Calculated properties

PBEsol on HSE06 geometries run on monoclinic ZrO2 (P21/c), Pb on Zr's site, charge +1, spin 1/2, about C1 symmetry, nucleus: Zr with 7 O at 2.08 to 2.23 Å, 2.08 Å from the atom with the most spin (remark: the isotropic part is numerically unsure by about 3 MHz; the isotropic part lacks core polarization) finished: isotropic component of the ⁹¹Zr hyperfine tensor = 10.7 MHz
PBEsol on HSE06 geometries run on HfZrO₄ (Pc), complex of an Y dopant on a Zr site and H at an interstitial site, polar orthorhombic phase, Hf and Zr in alternate (001) planes, charge -1, spin 1/2, about C1 symmetry, nucleus: Zr with 7 O at 2.11 to 2.28 Å and 1 H at 2.50 Å, with the most spin (remark: hardly checked against measurements for such a metal; this charge is never the stable one; much of the isotropic part may be the PAW potential's error; the isotropic part is numerically unsure by about 3 MHz; the orbital term is left out, and may be large; the isotropic part lacks core polarization) finished: isotropic component of the ⁹¹Zr hyperfine tensor = 30.2 MHz